At the rev-vdW-DF2 level, SiF₃I adsorbate on Mo₅Si₃(110), Si-terminated shows a minimum bond length from adsorbed-species iodine to surface molybdenum of 2.87 Å, a d_max(F-Si) within the adsorbate of 1.59 Å and an intra-adsorbate Si–I bond length of 2.54 Å.
According to rev-vdW-DF2, HI adsorbed on (CH₃)₃CN-precovered Mo(110) with 2.9 (CH₃)₃CN per nm² (in-plane cell area 1.75 nm²) has a minimum bond length from adsorbed-species iodine to surface molybdenum of 2.84 Å and an intra-adsorbate I–H bond length of 1.81 Å.